At the r2SCAN meta-GGA level, oxygen-vacancy–hydrogen complex near the interface of an amorphous ZrO$_2$ film on amorphous Al$_2$O$_3$ (0.1 Å into the a-Al$_2$O$_3$ from interface 1) (remark: one site in one model; the passivant doesn't stay bonded at the defect; includes a wider rearrangement of the stack; its depth differs with its charge; the same calculation in HSE06 missed its lab check) shows an ε(+3/+1) − E$_{VBM}$, a-ZrO$_2$ of 2.55 eV.